Computed values

## Zn3HgSe3Te (space group R3m, #160)
r²SCAN results
directional harmonic mean hole mass ⟨1/m_h*⟩⁻¹: 0.193 m_0